Computed values

- BaCa7 (space group Immm): r2SCAN closest Ca–Ca contact distance 3.77 Å, closest Ba–Ba contact distance 3.93 Å
- Bi5Cu2O12 (space group C2/m): r2SCAN closest Cu–O contact distance 1.97 Å, closest Bi–O contact distance 2.13 Å
- Rh5Ga4Al (space group P4/mmm): r2SCAN closest Rh–Al contact distance 2.59 Å, closest Rh–Ga contact distance 2.60 Å
- Zr2IrGe (space group P21/m): r2SCAN closest Ir–Ge contact distance 2.64 Å, closest Zr–Ir contact distance 2.72 Å
- Y4MgAgZn2 (space group R-3m): r2SCAN closest Y–Ag contact distance 3.03 Å, closest Y–Zn contact distance 3.06 Å, closest Y–Mg contact distance 3.19 Å
- TaMo8 (space group I4/mmm): r2SCAN closest Mo–Mo contact distance 2.69 Å, closest Ta–Mo contact distance 2.77 Å
- Ba13Mg2 (space group P-1): r2SCAN closest Ba–Mg contact distance 3.68 Å, closest Ba–Ba contact distance 4.16 Å
- Rb2HgFeBr6 (space group C2/m): r2SCAN+U+rVV10 closest Fe–Br contact distance 2.58 Å, closest Hg–Br contact distance 2.64 Å, closest Rb–Br contact distance 3.44 Å